DFT results

Compound & Case & Functional & Proportion of F 2p character in the vertically ionised molecular orbital [%] & Proportion of N 2p character in the vertically ionised molecular orbital [%] & Proportion of C 2p character in the vertically ionised molecular orbital [%] & rms radius of the orbital vacated by ionization without geometry relaxation [Å] \\
\hline
gaseous NbF5(NCMe) & name: (acetonitrile)pentafluoroniobium & ωB97M-V//ωB97X-D3(BJ) & 66 & 17 & 13 & 2.2 \\